Simulation summary

interstitial O solute at the asymmetric Σ17 grain boundary in fluorite-phase CoSi<sub>2</sub> with boundary planes (1 -5 5) and (-7 -1 1) and misorientation angle 61.9°, stability rank 3 (of 77 sites, from the most stable down) by ML interatomic potential, 0.99 solute atoms per nm² of area by r2SCAN + Landauer transport (remark: this method missed its lab check on pure metals' clean boundaries; may depend on the cell's size; may not be converged) -> specific resistance added to the clean boundary's -0.33 fΩ m², specific resistance 2.64 fΩ m², mean electron reflection probability (incident from the (1 -5 5) grain) 67.9 %, mean electron reflection probability (incident from the (-7 -1 1) grain) 67.6 %, Landauer conductance per area 0.2568 ×10¹⁵ S/m²
hydrogen-covered silicon (001)-2×1 surface containing rebonded SB steps, reaction Si2H6(g) + H* → Si2H5* + H2(g) (exchange with a surface group; the molecule's Si atom gives one of its own H atoms to the leaving group, and takes the surface's) at a surface Si atom that is rebonded to a step, 4.73 nm² surface cell by ωB97M-V//r2SCAN+rVV10 (remark: not checked against measurements) -> adsorption energy before reaction (negative if bound) -0.53 eV, reaction energy (from the separated reactants to the separated products) -0.28 eV, reaction energy (from the separated reactants to the adsorbed products, before desorption) -0.37 eV, desorption energy of the gaseous product 0.09 eV
free-standing (011) slab of monoclinic (P21/c) HfO<sub>2</sub> with 8 cation layers, biaxially strained by -3%, no adsorbates by r2SCAN+rVV10 (remark: not checked against measurements) -> mean bond length in cation layer 1 (counted from the surface, mean of both faces) 2.051 Å, mean bond length in cation layer 2 (counted from the surface, mean of both faces) 2.095 Å, mean bond length in cation layer 3 (counted from the surface, mean of both faces) 2.112 Å, mean bond length in cation layer 4 (counted from the surface, mean of both faces) 2.109 Å
bare W(110), reaction Hf(NMe2)4 → C8H23HfN4* + H* (by C-H scission; Hf(NMe2)4 = tetrakis(dimethylamido)hafnium) at a full inhibitor layer of chlorotrimethylsilane (bound by SiMe3Cl → SiC3H9* + Cl*; 2.0 per nm²), less one molecule per cell,, 1.48 nm² cell by r2SCAN+rVV10 (remark: an unconfirmed saddle; the inhibitors move aside, over an unknown barrier) -> reacting C-H distance at the transition state 1.49 Å, reacting H-W distance at the transition state 1.83 Å, reacting C-W distance at the transition state 2.47 Å
HfO<sub>2</sub>/SiO<sub>2</sub> on a (110)-oriented silicon substrate, Si atom (bonded to 3 O at 1.62 to 1.64 Å and 1 Si at 2.36 Å; 1.3 Å from the defect's centre; 2.3 Å into the amorphous SiO2 from the SiO2/HfO2 interface nearest the channel's upper face) at an O vacancy (charge 0; 1.6 Å into the amorphous SiO2 from the SiO2/HfO2 interface nearest the channel's upper face) in a stack by PBEsol ΔSCF on HSE06 geometries (remark: atoms' shifts narrowly missed their lab check; one small model of the interface; the frozen core made Si's shifts 12% too large in test molecules; includes this model's interface dipole) -> core-level Si 2p binding-energy shift (relative to the mean line inside the Si without the defect) 2.89 eV, initial-state part of the Si 2p shift (relative to the mean line inside the Si without the defect) 1.38 eV, final-state (screening) part of the Si 2p shift (relative to the mean line inside the Si without the defect) 1.51 eV
elementary step CH<sub>3</sub>N* + * → CH<sub>2</sub>N* + H* on Mo(321) by optB88-vdW//rev-vdW-DF2 (remark: the same calculation in rev-vdW-DF2 missed its lab check) -> activation barrier from the adsorbed reactant 0.54 eV
amorphous InGaZnO4 (cooled at 270 K/ps), O atom (bonded to 1 In and 2 Ga; 2.52 Å from the defect) at an O vacancy holding one H (charge +1; as H on metal; the missing O was bonded to 2 In and 2 Zn; nearest metals Zn at 1.8 Å, Zn at 1.8 Å, In at 2.6 Å, In at 2.7 Å and Ga at 2.8 Å) by r2SCAN (remark: not checked against measurements; a learned potential made the glass; without the cell's charged background, about 0.2 eV higher per unit of positive charge; with the core hole its sign may differ) -> initial-state O 1s binding-energy shift (relative to its element's mean in the defect-free film) 0.08 eV, initial-state O 1s binding-energy shift (relative to the same atom without the defect) 0.05 eV
WCl6 adsorbed on bare Ru(0001), coverage 0.99 per nm², intact by rev-vdW-DF2 (remark: the same calculation in r2SCAN+rVV10 missed its lab check; at best metastable, as a reacted form is lower in r2SCAN+rVV10) -> adsorption energy (negative if bound) -3.40 eV
dissociative (e,2e) ionization of gas-phase Ru(CO)<sub>3</sub>(NH<sub>3</sub>) to CO⁺ and neutral Ru(CO)<sub>2</sub>(NH<sub>3</sub>) by B2GP-PLYP-D3(BJ)//ωB97X-D3(BJ) (remark: not checked against measurements) -> thermochemical threshold energy at 0 K 15.78 eV
polar orthorhombic Hf<sub>0.5</sub>Zr<sub>0.5</sub>O<sub>2</sub> (space group Pca2_1) with 3.12% of the cations replaced by Al and 1.56% of the anions replaced by F, stress-free, Zr<sub>16</sub>Hf<sub>15</sub>AlO<sub>63</sub>F SQS supercell, one configuration by r2SCAN+rVV10 (remark: not checked against measurements) -> Hill bulk modulus 212 GPa, Hill shear modulus 110 GPa
gas-phase dissociative electron attachment e⁻ + CuCp(py) → CuCp⁻ + pyridine, py: pyridine by ωB97M-V//ωB97X-D3(BJ) (remark: not checked against measurements; a structure keeps a stray imaginary mode) -> thermochemical threshold energy at 0 K 0.80 eV
ZnO (P63mc), I2 stacking fault on (0001), under 2% tensile biaxial strain in the plane by LDA on r2SCAN geometries (remark: not checked against measurements) -> fault energy 80.3 mJ/m²
N_O defect in a-In-Ga-O (In/Ga = 3/1), charge -1, as a nitride ion, with N bonded to Ga at 1.89 Å, Ga at 1.94 Å, In at 2.13 Å, In at 2.18 Å by r2SCAN (remark: a learned potential made the glass) -> highest harmonic wavenumber of the defect's atoms, with the host held 723 cm-1, Bader charge of that N -1.58 e
methylated amorphous SiO<sub>2</sub> as a model for SiOCH, with 2.8 Si–CH<sub>3</sub> nm⁻² and 1.4 OH nm⁻², dicarbonyl(cyclopentadienyl)(ethyl)ruthenium adsorbed on a full inhibitor layer of bis(dimethylamino)dimethylsilane (bound by SiMe2(NMe2)2 + H* → SiC4H12N* + C2H7N; 0.7 per nm²), 1.45 nm² supercell by transition-state theory on rev-vdW-DF2//r2SCAN+rVV10 (remark: not checked against measurements; one patch of a glass that a learned potential made; the slab may have a lower form; with estimated vibrations) -> log10 of the rate constant of molecular desorption in s⁻¹ (150 °C) 12.2
supported Ru_4 cluster on bare MgO(100), lowest-energy geometry found, no chemical reaction with the support by r2SCAN+rVV10 (remark: this method missed its lab check) -> binding energy per atom against isolated adatoms (positive if bound) 2.09 eV, energy to detach one atom as an isolated adatom 2.88 eV, energy per atom relative to the bulk metal 3.25 eV, binding energy per atom against free atoms (positive if bound) 3.42 eV, energy to split into adsorbed clusters of 2 and 2 atoms 3.19 eV
a-In-Zn-O (cation ratio In:Zn = 1:1), In atom (bonded to 5 O; 2.73 Å from the defect) at interstitial H (charge +1; as a hydroxyl; nearest metals In at 2.5 Å, In at 2.7 Å, In at 2.7 Å, Zn at 2.8 Å and Zn at 2.9 Å) by r2SCAN (remark: such values missed their lab check, which had only other elements; a learned potential made the glass; includes a lasting rearrangement of the glass; the sign means little, as η is near 1) -> quadrupole coupling C_Q of ¹¹⁵In -217 MHz, field-gradient asymmetry η 0.91